La3FeAu(010) slab in C2/m, 7.7-Å-thick slab
functional: HSE06
calculated VBM–CBM gap: 0.00 eV

FeAl6 in Cmcm, Zr(Al) (site 2 of 3), substitution level 1/24
functional: MS-B86bl
remark: doubtful: it includes the strain energy of another functional's geometry
energy of substitution: -0.39 eV